Computed values

Q: What does r²SCAN give for tetragonal titanium iridium aluminum boride (Ti₂Ir₅AlB₂) (P4/mbm)?
A: The total magnetic moment per atom is 0.00 μ_B/atom.